First-principles data

Q: What does HSE06 ΔSCF on r2SCAN+rVV10 geometries give for an N atom (in C6H20InN3; bonded to H, 2 C and In; donating an H bond to O; one of 2 alike) of reacted In(NMe2)3 (turned into C6H20InN3 (with H2 from the slab, on O)) on OH-terminated α-cristobalite SiO2(101) bearing 4.9 single Si–OH groups per square nanometer (at a coverage of 0.61/nm²) (remark: its lab check passed, but had no case like this; other products may be lower)?
A: The N 1s XPS peak position on a binding-energy scale zeroed at the adsorbate-free surface's vacuum level and calibrated with one measured line is 406.23 eV.

Q: What does PBEsol ΔSCF on r2SCAN+rVV10 geometries give for a surface N atom (bonded to H and 2 Si, and to Al of the adsorbate; 1.0 Å below the adsorbate-free surface's top heavy atom) beside intact adsorbed AlEt3 on amorphous Si3N4 with areal densities of 4.3 × 10¹⁴ NH2/cm² and 4.3 × 10¹⁴ NH/cm² (at a coverage of 0.86/nm²) (remark: its lab check passed, but had no case like this; one small patch, and a learned potential made the glass; the surface is metastable, as it has a lower form)?
A: The N 1s XPS peak position on a binding-energy scale zeroed at the adsorbate-free surface's vacuum level and calibrated with one measured line is 402.03 eV and the N 1s CLS relative to the substrate component is 0.87 eV.